{"formula": "OH-terminated amorphous Al2O3 (7.2 OH nm⁻²)", "case": "surface Al atom (bonded to 2 O, and to 2 F of the adsorbate; 0.5 Å below the adsorbate-free surface's top heavy atom) beside reacted F2 (split into 2 × F (on Al)), 0.90 nm⁻² coverage", "xc": "PBEsol ΔSCF on r²SCAN+rVV10 geometries", "remark": "its lab check passed, but had no case like this; one small patch, and a learned potential made the glass; the surface is metastable, as it has a lower form; its calibration, in a metal, may not carry over; other products may be lower", "Al 2p3/2 core-electron binding energy (CEBE) from the adsorbate-free substrate's vacuum level on a scale anchored to one measured line [eV]": 79.87}
{"formula": "isolated neutral Al–Mn atom pair", "case": "stationary Al atom bombarded by Mn at the stated lab energy, classical treatment, repulsive wall only, lowest state found", "xc": "scalar-relativistic r²SCAN", "remark": "not checked against measurements", "nuclear stopping power per unit atomic number density at 304 eV [eV Å²]": 398, "nuclear stopping power per unit atomic number density at 911 eV [eV Å²]": 695, "nuclear stopping power per unit atomic number density at 3036 eV [eV Å²]": 1060, "nuclear stopping power per unit atomic number density at 9108 eV [eV Å²]": 1440}
{"formula": "an isolated pair of neutral Re and Au atoms", "case": "lowest electronic state found, spin-unrestricted", "xc": "scalar-relativistic Hartree-Fock", "remark": "unlike r2SCAN's", "2M_S at R = 0.6 Å": 4, "2M_S at R = 1.2 Å": 4, "2M_S at R = 1.5 Å": 4, "2M_S at R = 1.6 Å": 6, "2M_S at R = 1.8 Å": 6}
{"formula": "rhombohedral zinc indium gallium oxide ZnInGaO4", "sg": "R3m, no. 160", "case": "As incorporated on the Ga sublattice, modeled as ordered, q = +2 defects at 1E20/cm³, 300 K, single-mode relaxation-time approximation, no phonon scattering by electrons or holes", "xc": "HSE06 (partly with r²SCAN force constants) + T-matrix and Boltzmann transport", "remark": "the same calculation in r2SCAN missed its lab check on dopants that give free carriers; the defect's scattering is probably a little low; the real, disordered material conducts heat much less well", "frequency below which phonons contribute 50% of κL [THz]": 1.7, "Λph at 50% cumulative κph [nm]": 200}
{"formula": "amorphous In-Ga-Zn oxide (In:Ga:Zn = 4:2:3)", "case": "O atom (neighbours Ga at 1.87 Å (which has 3 O), Zn at 1.97 Å (4 O), Zn at 2.01 Å (4 O), In at 2.44 Å (6 O); 2.86 Å from the defect) at an O vacancy (charge +1; the missing O was bonded to 1 In, 1 Ga and 1 Zn; nearest metals Ga at 1.7 Å, In at 2.3 Å, Zn at 2.4 Å, In at 2.9 Å and Zn at 3.2 Å)", "xc": "HSE06 on r²SCAN geometries", "remark": "not checked against measurements; a learned potential made the glass; it may ionize in a larger cell; this form is never the stable one in HSE06", "A_iso(¹⁷O) [MHz]": -43.2, "principal ¹⁷O hyperfine coupling constant of smallest magnitude [MHz]": -33.0, "principal ¹⁷O hyperfine coupling constant of intermediate magnitude [MHz]": -33.5, "largest-magnitude principal value of the ¹⁷O hyperfine tensor [MHz]": -63.2}
{"formula": "reaction SiI2(a) → SiI(a) + I(a) on RhSi(011) in the MnP structure with Si termination (axes b < a < c)", "xc": "harmonic transition-state theory on optB88-vdW//rev-vdW-DF2", "remark": "the same calculation in rev-vdW-DF2 missed its lab check on barriers", "log10 of the forward rate constant in s⁻¹ at 200 °C": 9.0, "log10 of the forward rate constant in s⁻¹ at 300 °C": 9.6, "log10 of the forward rate constant in s⁻¹ at 400 °C": 10.0, "300 °C reverse rate constant per site at unit coverages, log10(k/s⁻¹)": 10.0, "log₁₀ of the surface reaction probability per collision from the gas phase at 300 °C": 0.0}
{"formula": "clean Mo(110) surface", "case": "reaction C4H9S* → C4H8 + SH* at a full inhibitor layer of butanethiol (bound by BuSH → C4H9S* + ½ H2; 5.9 per nm²), slab cell with a surface area of 1.54 nm²", "xc": "r²SCAN+rVV10", "length of the H-S bond created by the reaction, measured in the product [Å]": 1.39}
{"formula": "cubic Cu", "sg": "Fm-3m, no. 225", "case": "H interstitial defect", "xc": "LAK + defect scattering theory", "dρ_0/dc (c → 0) [μΩ cm per at.%]": 1.55}